Relaxed structures from a DFT study of Te on As's site next to a vacancy of In in InGaAs2 (P-4m2)

They can include metastable forms and reference structures, such as a clean host or a free molecule. Learned potentials proposed many of the starting structures, and made any amorphous part.

A periodic cell (As127Ga64In63Te, net moment 2 μB), relaxed in r2SCAN:
255
Lattice="-16.6121 0 11.8449 16.6121 0 11.8449 0 16.6121 -11.8449" pbc="T T T"
As 0.003 14.536 -10.243
Ga -2.075 14.535 -8.881
Ga 2.081 14.539 -8.882
In -4.154 12.461 -5.922
In 0 12.458 -5.921
As 0.018 6.224 -4.315
As -4.152 10.387 -4.318
As 0.001 10.379 -4.325
As 4.154 10.377 -4.328
As -8.307 14.537 -4.332
As -4.157 14.539 -4.326
As -0.003 14.537 -4.325
As 4.154 14.531 -4.322
As 8.305 14.529 -4.317
Ga -2.057 6.229 -2.95
Ga -6.23 10.39 -2.955
Ga -2.073 10.386 -2.958
Ga 2.079 10.375 -2.962
Ga -2.082 14.542 -2.961
Ga 2.072 14.534 -2.961
Ga 6.228 14.526 -2.955
Ga 10.383 14.526 -2.955
Ga -10.379 14.552 -2.962
Ga -6.234 14.552 -2.962
As -2.068 8.309 -1.595
As 2.088 8.299 -1.599
As 6.229 12.442 -1.598
As -6.23 12.472 -1.599
As -2.076 12.464 -1.598
As 2.074 12.454 -1.6
As 2.065 16.606 -1.593
As 6.226 16.603 -1.593
As 10.384 16.603 -1.593
In -4.125 4.151 0
In 0.07 4.15 -0.001
In -8.307 8.323 0.001
In -4.147 8.31 0.001
In 0.012 8.306 -0.001
In 4.167 8.295 0.002
In 8.305 12.424 0.002
In -12.46 12.469 -0.001
In -8.307 12.501 -0.002
In -4.154 12.469 -0.001
In -0.001 12.459 0.003
In 4.15 12.45 -0.002
In -16.597 16.61 0
In -0.016 16.61 0
In 4.145 16.606 0
In 8.305 16.596 0.003
In 12.466 16.606 0
As -4.145 2.073 1.594
As 0.013 2.076 1.598
As 4.172 2.093 1.595
As -8.307 6.238 1.593
As -4.148 6.231 1.593
As 0.004 6.227 1.596
As 4.148 6.205 1.586
As 8.305 10.334 1.605
As -12.463 10.39 1.596
As -8.307 10.411 1.594
As -4.151 10.39 1.596
As 0 10.38 1.602
As 4.15 10.373 1.598
As 12.461 10.373 1.598
As -12.456 14.546 1.598
As -4.157 14.546 1.598
As -0.005 14.536 1.602
As 4.147 14.527 1.595
As 8.305 14.511 1.595
As 12.464 14.527 1.595
As -8.307 14.6 1.589
Ga -2.069 2.076 2.958
Ga 2.09 2.083 2.956
Ga 6.242 2.097 2.959
Ga -6.228 6.229 2.954
Ga -2.075 6.228 2.959
Ga 2.075 6.22 2.957
Ga 6.154 6.226 3.025
Ga 10.457 6.226 3.025
Ga -14.534 10.38 2.965
Ga -10.385 10.393 2.955
Ga -6.228 10.393 2.955
Ga -2.079 10.38 2.965
Ga 2.075 10.378 2.966
Ga 6.221 10.374 2.962
Ga 10.39 10.374 2.962
Ga 14.536 10.378 2.966
Ga -2.082 14.539 2.963
Ga 2.074 14.535 2.964
Ga 6.224 14.526 2.954
Ga 10.386 14.526 2.954
Ga -10.38 14.553 2.958
Ga -6.234 14.553 2.958
As -2.079 0.002 4.325
As 2.08 0.006 4.324
As -6.229 4.153 4.312
As -2.076 4.152 4.319
As 2.075 4.151 4.331
As -10.386 8.312 4.31
As -6.228 8.312 4.31
As -2.083 8.3 4.328
As 2.076 8.297 4.325
As 6.229 8.311 4.345
As 10.382 8.311 4.345
As -14.535 12.46 4.325
As -10.379 12.47 4.32
As -6.234 12.47 4.32
As -2.078 12.46 4.325
As 2.076 12.457 4.325
As 6.23 12.452 4.321
As 10.381 12.452 4.321
As 14.535 12.457 4.325
As 6.224 16.605 4.308
As 10.386 16.605 4.308
As 6.21 4.147 4.367
In -4.162 0.009 5.925
In -0.002 0.005 5.923
In 4.151 0.003 5.927
In 8.305 -0.002 5.935
In -8.307 4.147 5.913
In -4.155 4.151 5.917
In -0.006 4.151 5.926
In 8.305 4.156 5.941
In -16.608 8.298 5.925
In -12.447 8.291 5.929
In -8.307 8.308 5.903
In -4.166 8.291 5.929
In -0.005 8.298 5.925
In 4.142 8.305 5.937
In 8.305 8.299 5.944
In 12.469 8.305 5.937
In -12.457 12.457 5.92
In -8.307 12.457 5.924
In -4.157 12.457 5.92
In -0.001 12.458 5.924
In 4.153 12.461 5.923
In 8.305 12.458 5.923
In 8.305 16.603 5.898
In 4.132 4.147 5.955
In 12.479 4.147 5.955
As -12.438 2.086 7.524
As -8.307 2.057 7.485
As -4.175 2.086 7.524
As -0.018 2.078 7.53
As 4.14 2.068 7.542
As 8.305 2.075 7.535
As 12.471 2.068 7.542
As -12.432 6.212 7.531
As -8.307 6.236 7.489
As -4.182 6.212 7.531
As -0.019 6.224 7.53
As 4.14 6.231 7.54
As 8.305 6.227 7.543
As 12.471 6.231 7.54
As -8.307 10.375 7.517
As -4.156 10.377 7.517
As -0.002 10.379 7.52
As 4.151 10.387 7.527
As 8.305 10.385 7.527
As -4.155 14.531 7.523
As 0.001 14.537 7.52
As 4.156 14.539 7.519
Ga -14.507 2.084 8.886
Ga -10.35 2.146 8.894
Ga -6.263 2.146 8.894
Ga -2.106 2.084 8.886
Ga 2.055 2.073 8.895
Ga 6.225 2.072 8.895
Ga 10.386 2.072 8.895
Ga -10.342 6.135 8.905
Ga -6.271 6.135 8.905
Ga -14.506 6.216 8.887
Ga -2.107 6.216 8.887
Ga 2.056 6.229 8.895
Ga 6.221 6.231 8.898
Ga 10.39 6.231 8.898
Ga -10.383 10.364 8.881
Ga -6.23 10.364 8.881
Ga -2.08 10.375 8.883
Ga 2.072 10.386 8.887
Ga 6.228 10.39 8.89
Ga -2.073 14.534 8.884
Ga 2.08 14.542 8.883
As -10.379 0.027 10.223
As -6.234 0.027 10.223
As -2.092 0.005 10.248
As -10.39 8.269 10.22
As -6.223 8.269 10.22
As -2.09 8.299 10.246
As -6.23 12.442 10.247
As -2.075 12.454 10.244
As 2.075 12.464 10.246
As 6.229 12.472 10.245
As -10.052 4.131 10.329
As -6.561 4.131 10.329
As -14.434 4.151 10.264
As -2.18 4.151 10.264
As 2.031 4.151 10.256
As 6.216 4.151 10.256
As 10.395 4.151 10.256
As 14.58 4.151 10.256
As 2.067 8.309 10.25
As 6.226 8.313 10.252
As 10.385 8.313 10.252
As -2.067 16.606 10.252
In -12.436 0.013 11.843
In -4.177 0.013 11.843
In -8.307 0.095 11.819
In -12.255 4.141 11.798
In -4.358 4.141 11.798
In -0.071 4.15 11.844
In 4.124 4.151 11.844
In 8.305 4.153 11.846
In -8.307 8.299 11.793
In -4.168 8.295 11.847
In -0.013 8.306 11.844
In 4.145 8.311 11.846
In -4.151 12.45 11.843
In 0 12.459 11.848
Te -8.307 5.882 13.296
As -4.174 2.093 13.439
As -0.014 2.076 13.443
As 4.144 2.073 13.439
As 8.305 2.069 13.438
As -8.307 2.17 13.438
As -4.149 6.205 13.431
As -0.005 6.227 13.441
As 4.147 6.231 13.438
As -0.001 10.38 13.447
Ga -6.243 2.097 14.804
Ga -2.092 2.083 14.801
Ga 2.068 2.076 14.803
Ga 6.225 2.076 14.798
Ga 10.386 2.076 14.798
Ga -2.076 6.22 14.802
Ga 2.074 6.228 14.803
Ga 6.226 6.229 14.798
As -10.376 0.011 16.175
As -6.237 0.011 16.175
As -2.081 0.006 16.168
As 2.078 0.002 16.17
As -6.211 4.147 16.212
As -2.076 4.151 16.176
As 2.074 4.152 16.164
As 6.228 4.153 16.157
As -2.078 8.297 16.17
As 2.082 8.3 16.173
In -4.152 0.003 17.772
In 0.001 0.005 17.768
In 4.161 0.009 17.77
In 0.005 4.151 17.771
In 4.154 4.151 17.761
As 0.017 2.078 19.374
Ga -2.057 2.073 20.74
As 2.091 0.005 22.093

A periodic cell (As127Ga64In63Te, charge -1, net moment 1 μB), relaxed in r2SCAN:
255
Lattice="-16.6121 0 11.8449 16.6121 0 11.8449 0 16.6121 -11.8449" pbc="T T T"
As -0.001 14.84 -10.409
Ga -1.943 14.51 -8.951
Ga 1.942 14.51 -8.951
As -2.082 16.58 -7.513
As 2.081 16.58 -7.513
In -0.001 8.303 -5.921
In -0.001 12.449 -5.921
In -4.142 12.46 -5.927
In 4.14 12.46 -5.927
In -8.305 16.608 -5.923
In -4.146 16.604 -5.914
In 4.145 16.604 -5.914
In 8.303 16.608 -5.923
As -0.001 6.224 -4.328
As -4.154 10.382 -4.323
As -0.001 10.377 -4.315
As 4.152 10.382 -4.323
As -8.323 14.538 -4.316
As -4.162 14.53 -4.313
As -0.001 14.536 -4.326
As 4.161 14.53 -4.313
As 8.322 14.538 -4.316
Ga -2.078 10.373 -2.958
Ga 2.076 10.373 -2.957
Ga -6.244 14.533 -2.957
Ga -2.077 14.533 -2.962
Ga 2.075 14.533 -2.962
Ga 6.243 14.533 -2.957
As -2.078 8.292 -1.598
As 2.077 8.292 -1.598
As -6.24 12.455 -1.596
As -2.079 12.454 -1.598
As 2.078 12.454 -1.598
As 6.239 12.455 -1.596
As -10.496 16.608 -1.574
As -6.276 16.609 -1.591
As -2.089 16.61 -1.594
As 2.088 16.61 -1.594
As 6.275 16.609 -1.591
As 10.495 16.608 -1.574
In -4.134 4.139 0.001
In 4.132 4.139 0.001
In 0 4.196 -0.047
In -8.308 8.307 0.004
In -4.155 8.297 -0.001
In -0.001 8.297 0.001
In 4.154 8.297 -0.001
In 8.307 8.307 0.004
In -8.323 12.46 -0.002
In -4.16 12.455 -0.003
In -0.001 12.454 -0.001
In 4.158 12.455 -0.003
In 8.321 12.46 -0.002
In -12.682 16.587 -0.035
In -8.381 16.607 -0.004
In -4.181 16.61 -0.004
In 4.18 16.61 -0.004
In 8.38 16.607 -0.004
In 12.68 16.586 -0.034
Te -0.001 1.809 1.43
As -4.152 2.051 1.586
As 4.151 2.051 1.586
As -8.306 6.226 1.602
As -4.155 6.22 1.599
As -0.001 6.222 1.61
As 4.154 6.22 1.599
As 8.304 6.226 1.602
As -12.47 10.397 1.599
As -8.311 10.385 1.602
As -4.159 10.376 1.595
As -0.001 10.376 1.597
As 4.158 10.376 1.595
As 8.31 10.385 1.602
As 12.469 10.397 1.599
As -12.515 14.542 1.608
As -8.328 14.535 1.599
As -4.164 14.533 1.594
As -0.001 14.534 1.595
As 4.163 14.533 1.594
As 8.327 14.535 1.599
As 12.514 14.542 1.609
Ga -10.422 14.541 2.945
Ga 10.421 14.541 2.945
Ga -2.14 2.069 3.025
Ga 2.139 2.069 3.025
Ga -10.385 6.228 2.964
Ga -6.23 6.224 2.967
Ga -2.084 6.226 2.966
Ga 2.083 6.227 2.966
Ga 6.229 6.224 2.967
Ga 10.384 6.228 2.964
Ga -14.551 10.39 2.967
Ga -10.395 10.388 2.959
Ga -6.233 10.384 2.964
Ga -2.082 10.379 2.957
Ga 2.081 10.379 2.957
Ga 6.232 10.384 2.964
Ga 10.394 10.388 2.959
Ga 14.55 10.39 2.967
Ga -6.243 14.535 2.957
Ga -2.082 14.535 2.956
Ga 2.081 14.535 2.956
Ga 6.242 14.535 2.957
As -6.229 4.143 4.325
As 6.228 4.142 4.325
As -2.078 4.16 4.345
As 2.076 4.16 4.345
As -10.384 8.308 4.322
As -6.229 8.305 4.326
As -2.077 8.304 4.325
As 2.076 8.304 4.325
As 6.228 8.305 4.326
As 10.383 8.308 4.322
As -14.545 12.464 4.324
As -10.391 12.467 4.322
As -6.228 12.462 4.327
As -2.082 12.454 4.313
As 2.081 12.454 4.313
As 6.227 12.462 4.327
As 10.39 12.467 4.322
As 14.543 12.464 4.325
As -10.39 16.608 4.327
As -6.231 16.61 4.322
As -2.079 16.609 4.317
As 2.077 16.609 4.317
As 6.23 16.61 4.322
As 10.389 16.608 4.327
In -0.001 0.01 5.919
In -8.31 4.144 5.925
In -0.001 4.148 5.944
In 8.309 4.144 5.925
In -4.162 4.153 5.938
In 4.16 4.153 5.937
In -12.462 8.305 5.92
In -8.309 8.306 5.923
In -4.153 8.314 5.929
In -0.001 8.31 5.928
In 4.151 8.314 5.929
In 8.308 8.306 5.923
In 12.461 8.305 5.92
In -8.311 12.465 5.92
In -4.146 12.471 5.932
In -0.001 12.452 5.906
In 4.145 12.471 5.932
In 8.309 12.465 5.92
In -4.152 16.607 5.925
In -0.001 16.605 5.921
In 4.152 16.607 5.925
As -12.485 2.063 7.531
As -8.324 2.068 7.53
As -4.163 2.071 7.531
As -0.001 2.072 7.539
As 4.161 2.071 7.531
As 8.323 2.068 7.53
As 12.484 2.063 7.531
As -12.458 6.226 7.516
As -8.308 6.226 7.52
As -4.155 6.236 7.528
As -0.001 6.234 7.529
As 4.154 6.236 7.528
As 8.306 6.226 7.52
As 12.457 6.226 7.516
As -8.306 10.385 7.519
As -4.147 10.39 7.527
As -0.001 10.386 7.52
As 4.145 10.39 7.527
As 8.305 10.385 7.519
As -4.126 14.544 7.535
As 0 14.517 7.492
As 4.125 14.544 7.535
Ga -10.413 2.059 8.889
Ga -6.245 2.073 8.889
Ga -2.084 2.079 8.893
Ga 2.082 2.079 8.893
Ga 6.244 2.073 8.889
Ga 10.412 2.059 8.89
Ga -14.534 6.212 8.88
Ga -10.386 6.22 8.884
Ga -6.234 6.234 8.888
Ga -2.077 6.241 8.893
Ga 2.076 6.241 8.893
Ga 6.232 6.234 8.888
Ga 10.384 6.22 8.884
Ga 14.532 6.212 8.88
Ga -10.382 10.379 8.883
Ga -6.227 10.392 8.884
Ga -2.068 10.413 8.901
Ga 2.067 10.414 8.901
Ga 6.225 10.392 8.884
Ga 10.381 10.379 8.883
Ga -6.201 14.544 8.889
Ga 6.2 14.544 8.889
Ga -2.036 14.594 8.917
Ga 2.036 14.595 8.918
As -14.532 4.126 10.217
As -10.396 4.144 10.248
As 10.395 4.144 10.248
As 14.531 4.126 10.218
As -6.238 4.154 10.248
As 6.237 4.154 10.248
As -10.381 8.3 10.246
As -6.23 8.312 10.248
As -2.075 8.32 10.248
As 2.073 8.32 10.248
As 6.229 8.312 10.248
As 10.379 8.3 10.246
As -6.213 12.463 10.25
As 6.211 12.463 10.25
As -2.08 4.159 10.251
As 2.078 4.159 10.251
As -2.037 12.483 10.254
As 2.037 12.484 10.254
As -1.739 16.603 10.324
As 1.735 16.603 10.325
In -0.001 0.001 11.843
In -8.318 4.151 11.844
In -4.16 4.158 11.846
In -0.001 4.166 11.849
In 4.158 4.158 11.846
In 8.317 4.151 11.844
In -4.151 8.321 11.848
In 4.15 8.321 11.848
In -4.119 12.48 11.839
In 4.118 12.48 11.839
In -0.001 8.345 11.853
In 0 12.611 11.939
As -8.312 2.072 13.441
As -4.159 2.076 13.438
As -0.001 2.081 13.439
As 4.157 2.076 13.438
As 8.311 2.072 13.441
As -4.157 6.236 13.44
As -0.001 6.249 13.439
As 4.155 6.236 13.44
As -0.001 10.429 13.435
Ga -10.388 2.064 14.799
Ga -6.233 2.072 14.803
Ga -2.08 2.072 14.801
Ga 2.078 2.072 14.801
Ga 6.232 2.072 14.803
Ga 10.387 2.064 14.799
Ga -2.078 6.233 14.802
Ga 2.077 6.233 14.802
As -6.226 4.147 16.172
As 6.224 4.147 16.171
As -2.081 4.154 16.156
As 2.08 4.154 16.156
As -2.076 8.305 16.167
As 2.075 8.305 16.167
In -0.001 4.157 17.748
In -4.143 4.139 17.774
In 4.142 4.139 17.774
As 0 2.089 19.332
Ga -2.036 1.986 20.749
Ga 2.036 1.984 20.75

A periodic cell (As127Ga64In63Te, charge -2), relaxed in r2SCAN:
255
Lattice="-16.6121 0 11.8449 16.6121 0 11.8449 0 16.6121 -11.8449" pbc="T T T"
As 0 14.537 -10.247
In -0.001 8.305 -5.923
In -4.153 12.456 -5.92
In 0.005 12.46 -5.922
As 8.313 14.869 -4.495
As -0.005 6.227 -4.324
As -4.151 10.377 -4.325
As 0.004 10.382 -4.322
As 4.164 10.394 -4.323
As -8.304 14.532 -4.324
As -4.15 14.536 -4.323
As 0.013 14.536 -4.322
As 4.193 14.525 -4.291
Ga 2.073 6.231 -2.963
Ga -6.228 10.38 -2.958
Ga -2.075 10.384 -2.959
Ga 2.088 10.386 -2.962
Ga 6.25 10.395 -2.956
Ga -6.228 14.541 -2.954
Ga -2.068 14.537 -2.962
Ga 2.104 14.532 -2.964
Ga 6.382 14.542 -3.022
Ga 10.262 14.543 -3.036
As -2.08 8.305 -1.597
As 2.079 8.307 -1.598
As -6.224 12.458 -1.6
As -2.077 12.46 -1.596
As 2.08 12.458 -1.593
As 6.24 12.473 -1.61
In -0.011 4.151 -0.006
In 4.152 4.158 -0.005
In -8.303 8.312 0.006
In -4.157 8.313 0.007
In -0.001 8.308 0
In 4.159 8.306 0.002
In 8.309 8.3 0.006
In -8.298 12.467 0.003
In -4.153 12.474 0.014
In 0.002 12.462 0.002
In 4.173 12.465 -0.01
In 8.31 12.454 -0.009
In 12.44 12.462 -0.013
As -4.155 2.074 1.595
As 0 2.075 1.598
As 4.15 2.079 1.593
As -8.304 6.23 1.602
As -4.155 6.227 1.597
As -0.001 6.228 1.597
As 4.16 6.229 1.603
As 8.309 6.224 1.603
As -12.452 10.383 1.603
As -8.303 10.388 1.603
As -4.158 10.39 1.606
As -0.001 10.384 1.601
As 4.156 10.387 1.598
As 8.308 10.382 1.602
As 12.457 10.385 1.597
As -12.462 14.533 1.593
As -8.276 14.529 1.603
As -4.162 14.541 1.612
As 0.001 14.539 1.6
As 4.157 14.539 1.597
As 8.308 14.538 1.591
As 12.458 14.538 1.595
Ga 6.242 2.147 2.924
Ga -10.37 14.465 2.924
Ga -2.081 2.078 2.957
Ga 2.078 2.082 2.962
Ga -10.379 6.232 2.965
Ga -6.23 6.243 2.967
Ga -2.081 6.234 2.961
Ga 2.079 6.228 2.959
Ga 6.239 6.222 2.977
Ga 10.379 6.188 2.987
Ga -14.533 10.384 2.959
Ga -10.373 10.39 2.977
Ga -6.233 10.424 2.987
Ga -2.081 10.396 2.967
Ga 2.079 10.384 2.96
Ga 6.233 10.38 2.965
Ga 10.382 10.37 2.967
Ga 14.532 10.378 2.961
Ga -14.534 14.53 2.962
Ga 2.08 14.538 2.957
Ga 6.237 14.535 2.955
Ga 10.379 14.532 2.956
Ga 14.531 14.534 2.957
Ga -2.084 14.552 2.96
Ga -6.211 14.659 3.052
As -2.073 0 4.323
As 2.09 0 4.321
As -6.229 4.158 4.324
As -2.074 4.155 4.325
As 2.085 4.155 4.327
As -10.379 8.306 4.329
As -6.23 8.322 4.325
As -2.079 8.311 4.324
As 2.079 8.305 4.324
As 6.233 8.306 4.329
As 10.383 8.29 4.325
As -14.528 12.457 4.327
As -6.256 12.498 4.331
As -2.09 12.469 4.327
As 2.072 12.46 4.325
As 6.231 12.459 4.326
As 10.383 12.454 4.324
As 14.538 12.457 4.325
As 6.272 4.167 4.353
As -10.34 12.445 4.353
In -8.308 0 5.922
In -4.152 0 5.921
In 0.008 0 5.921
In 4.173 4.132 5.92
In 12.431 4.118 5.926
In -12.462 4.156 5.921
In -8.304 4.164 5.926
In -4.153 4.156 5.924
In 0.005 4.152 5.923
In -12.456 8.317 5.927
In -8.302 8.345 5.932
In -4.156 8.322 5.928
In -0.001 8.307 5.922
In 4.156 8.295 5.927
In 8.311 8.267 5.932
In 12.456 8.29 5.928
In 8.308 12.448 5.926
In -12.439 12.48 5.92
In -4.181 12.494 5.926
In -0.012 12.465 5.92
In 4.151 12.456 5.921
In 4.119 0 5.983
In 8.331 3.982 6.027
In -8.281 12.63 6.027
As 8.313 1.743 7.35
As 12.42 2.045 7.518
As -12.464 2.077 7.519
As -8.304 2.08 7.521
As -4.15 2.076 7.522
As 0.013 2.076 7.523
As -12.46 6.233 7.521
As -8.304 6.247 7.518
As -4.151 6.235 7.52
As 0.004 6.23 7.523
As 4.164 6.218 7.522
As 8.309 6.18 7.509
As 12.451 6.213 7.52
As -8.303 10.432 7.509
As -4.161 10.399 7.52
As -0.005 10.385 7.521
As 4.153 10.379 7.521
As 8.308 10.365 7.518
As -0.015 14.539 7.522
As 4.148 14.535 7.519
As -4.193 14.567 7.518
As 4.193 2.087 7.554
Ga 6.382 2.07 8.823
Ga 10.262 2.069 8.809
Ga -10.385 2.078 8.881
Ga -6.228 2.071 8.891
Ga -2.068 2.075 8.883
Ga 2.103 2.08 8.881
Ga 14.493 2.069 8.861
Ga -10.38 6.233 8.885
Ga -6.228 6.232 8.886
Ga -2.075 6.229 8.886
Ga 2.088 6.226 8.882
Ga 6.25 6.217 8.889
Ga 10.37 6.218 8.89
Ga 14.523 6.225 8.883
Ga -6.242 10.394 8.89
Ga -2.089 10.387 8.883
Ga 2.073 10.381 8.881
Ga 6.232 10.379 8.885
Ga -2.119 14.543 8.861
Ga 2.065 14.537 8.877
Ga 6.227 14.534 8.881
As -10.379 0 10.24
As -2.074 0 10.246
As 2.088 0 10.245
As 6.236 0 10.227
As 10.38 0 10.223
As 6.24 4.139 10.235
As 10.375 4.136 10.23
As 14.526 4.146 10.241
As -14.541 4.153 10.244
As -10.379 4.154 10.245
As -6.224 4.154 10.245
As -2.077 4.152 10.248
As -10.378 8.308 10.246
As -6.229 8.307 10.247
As -2.08 8.307 10.248
As 2.079 8.305 10.247
As 6.234 8.304 10.246
As 10.383 8.305 10.247
As -6.238 12.476 10.23
As -2.086 12.467 10.241
As 2.072 12.459 10.243
As 6.234 12.458 10.245
As -6.231 0 10.26
As 2.08 4.154 10.252
In -12.454 0 11.839
In 0.011 0 11.84
In 4.183 0 11.829
In 8.312 0 11.816
In 12.43 0 11.826
In 16.599 0 11.836
In -8.298 4.145 11.848
In 0.002 4.15 11.847
In 4.173 4.147 11.835
In 12.44 4.15 11.832
In 8.31 4.158 11.836
In -0.001 8.304 11.844
In 4.159 8.306 11.847
In -0.011 12.461 11.839
In 4.152 12.454 11.839
In -8.317 0 11.864
In -4.144 0 11.859
In -4.153 4.138 11.858
In -4.157 8.299 11.852
As -8.276 2.083 13.448
As 0.001 2.074 13.445
As 4.157 2.073 13.442
As 8.308 2.074 13.436
As -0.001 6.229 13.446
As 4.156 6.225 13.443
As -0.001 10.384 13.442
As -4.162 2.071 13.457
As -4.158 6.222 13.451
Ga -2.084 2.06 14.805
Ga 2.08 2.075 14.801
Ga 6.237 2.077 14.8
Ga 10.379 2.08 14.801
Ga -2.081 6.217 14.811
Ga 2.079 6.229 14.805
Ga -6.211 1.953 14.897
As -2.128 0 16.185
As 2.059 0 16.171
As 6.226 0 16.168
As 10.382 0 16.167
As -6.256 4.114 16.176
As -2.09 4.143 16.172
As 2.072 4.152 16.169
As 6.231 4.153 16.17
As -2.079 8.301 16.169
As 2.079 8.307 16.169
As -6.539 0 16.341
Te -10.105 0 16.351
In -4.313 0 17.689
In -0.039 0 17.758
In 4.143 0 17.761
In -0.012 4.147 17.764
As -0.015 2.073 19.367
Ga 2.065 2.075 20.722
As -2.088 0 22.087
As 2.074 0 22.091
